Calculated properties

KPb2Cl5 (P21/c)
functional: r2SCAN+rVV10, harmonic
remark: it relaxed far from the starting structure; without LO-TO splitting
highest Γ-point phonon frequency: 221 cm^-1